Within rev-vdW-DF2, Al(Me-amd)(C2H5)* → Al(Me-amd)* + C2H5* on the Al/Co-terminated CoAl(110) surface (Me-amd: N,N'-dimethylacetamidinate) is found to have a d(Al–C) at the transition state for the bond being cleaved of 2.53 Å, a TS imaginary mode frequency with a frozen slab (absolute value) of 115 cm⁻¹, a net Bader charge of the adsorbate at the transition state of 0.63 e and a ZPE difference between transition state and initial state of -0.04 eV.

Within rev-vdW-DF2, Al(CH3CH(CH2)CH3)Cl2(ad) dissociation to AlCl2(ad) + CH3CH(CH2)CH3(ad) over Al3Ta(110) (Al termination) is found to have a d(Al–C) at the transition state for the bond being cleaved of 2.70 Å, a TS imaginary mode frequency with a frozen slab (absolute value) of 82 cm⁻¹, a net Bader charge of the adsorbate at the transition state of -1.10 e and a ZPE difference between transition state and initial state of 0.00 eV.

the reaction Ti(N(CH3)2)2Cl* + Al(CH3)3Cl* → Ti(N(CH3)2)2(CH3)Cl* + Al(CH3)2Cl* on Al-terminated Al3Ti(110) was studied in rev-vdW-DF2, where its d(Al–C) at the transition state for the bond being cleaved equals 2.08 Å, its TS Ti···C distance (bond formation) equals 3.65 Å, its TS imaginary mode frequency with a frozen slab (absolute value) equals 80 cm⁻¹, its net Bader charge of the adsorbate at the transition state equals -1.80 e and its ZPE difference between transition state and initial state equals -0.01 eV.

the reaction Al(CH3CH(CH2)CH3)(dmap)* → Al(dmap)* + CH3CH(CH2)CH3* on Al-terminated θ-CuAl2(001) (dmap: 1-dimethylamino-2-propoxide) was studied in rev-vdW-DF2, where its d(Al–C) at the transition state for the bond being cleaved equals 2.38 Å, its TS imaginary mode frequency with a frozen slab (absolute value) equals 19 cm⁻¹, its net Bader charge of the adsorbate at the transition state equals -0.57 e and its ZPE difference between transition state and initial state equals -0.03 eV.

Within rev-vdW-DF2, breakdown of Al(C2H5)3Cl already adsorbed on Al/Sc-terminated Al3Sc(111) into Al(C2H5)2Cl* and C2H5* is found to have a d(Al–C) at the transition state for the bond being cleaved of 2.29 Å, a TS imaginary mode frequency with a frozen slab (absolute value) of 308 cm⁻¹, a net Bader charge of the adsorbate at the transition state of -0.81 e and a ZPE difference between transition state and initial state of -0.04 eV.

the reaction Al(CH3)3* → Al(CH3)2* + CH3* on Al/Ni-terminated NiAl(110) precovered with 2.4 acac per nm² (1.64 nm² cell, acac: acetylacetonate) was studied in rev-vdW-DF2, where its d(Al–C) at the transition state for the bond being cleaved equals 2.78 Å, its TS imaginary mode frequency with a frozen slab (absolute value) equals 85 cm⁻¹, its net Bader charge of the adsorbate at the transition state equals 0.04 e and its ZPE difference between transition state and initial state equals -0.03 eV.

Within rev-vdW-DF2, the reaction Al(CH3CH(CH2)CH3)2(acac)* → Al(CH3CH(CH2)CH3)(acac)* + CH3CH(CH2)CH3* on Al/Ir-terminated IrAl(110) (acac: acetylacetonate) (remark: DFT didn't follow the whole path) is found to have a d(Al–C) at the transition state for the bond being cleaved of 2.12 Å, a TS imaginary mode frequency with a frozen slab (absolute value) of 68 cm⁻¹, a net Bader charge of the adsorbate at the transition state of -0.97 e and a ZPE difference between transition state and initial state of 0.04 eV.

the reaction Al(CH2CHCH2)(CH3)* → Al(CH3)* + CH2CHCH2* on Al/Rh-terminated RhAl(110) was studied in rev-vdW-DF2, where its d(Al–C) at the transition state for the bond being cleaved equals 2.87 Å, its TS imaginary mode frequency with a frozen slab (absolute value) equals 86 cm⁻¹, its net Bader charge of the adsorbate at the transition state equals 0.37 e and its ZPE difference between transition state and initial state equals -0.01 eV.

the reaction Al(CH3CH(CH2)CH3)(CH3)* → Al(CH3CH(CH2)CH3)* + CH3* on Al-terminated γ-TiAl(110) was studied in rev-vdW-DF2, where its d(Al–C) at the transition state for the bond being cleaved equals 2.40 Å, its TS imaginary mode frequency with a frozen slab (absolute value) equals 1 cm⁻¹, its net Bader charge of the adsorbate at the transition state equals -0.67 e and its ZPE difference between transition state and initial state equals 0.00 eV.

Within rev-vdW-DF2, the reaction Al(C2H5)2(Cp)* → Al(C2H5)(Cp)* + C2H5* on Al-terminated RuAl(100) is found to have a d(Al–C) at the transition state for the bond being cleaved of 3.76 Å, a TS imaginary mode frequency with a frozen slab (absolute value) of 182 cm⁻¹, a net Bader charge of the adsorbate at the transition state of -1.87 e and a ZPE difference between transition state and initial state of -0.04 eV.